DFT results

1. Pd3Sr2AsP2 (Immm), neutral V_Pd center (site 2 of 4), supercell size: 32 atoms: r2SCAN+SOC D(E) averaged from about 0.4 eV below to about 0.4 eV above EF 0.328 states/eV per atom